Calculated properties

With CCSD(T)//ωB97X-D3(BJ), we obtain for gaseous Al(OH2) (name: aquaaluminium) (remark: not checked against measurements; a structure keeps a stray imaginary mode; the neutral has a lower form; this method's vertical and adiabatic electronic energies are in an impossible order, so at least one is poor) an AEA (anion rearranges) of 2.84 eV.

With DFT (r2SCAN), we obtain for interstitial Zn diffusion in cubic wolfram in Pm-3n (remark: this method missed its lab check) an energy of the highest transition state relative to the substitutional impurity of 6.09 eV.